Computed values

Q: What does HSE06 with r2SCAN's spin-orbit shift give for a zirconium nitride iodide/antimony triiodide van der Waals heterostructure?
A: The calculated band gap of SbI$_3$ is 2.42 eV and the calculated band gap of ZrNI is 1.17 eV.

Task: estimate the r2SCAN+rVV10 result for Fm-3m Cu(100) on C2/m As2Te3(001).
Answer: minimum interfacial distance 2.45 Å and interface dipole Δ 0.419 eV

Task: estimate the r2SCAN+rVV10 result for iron monosilicide (100) covered by ruthenium(10$\bar{1}$0) (remark: this method failed a lab check: work of separation).
Answer: ideal work of separation (W$_{sep}$) 5.02 J/m^2

Task: estimate the r2SCAN+rVV10 result for scandium fluoride (110) covered by tantalum ditelluride (20$\bar{1}$).
Answer: minimum interfacial distance 3.24 Å and interface dipole Δ -0.106 eV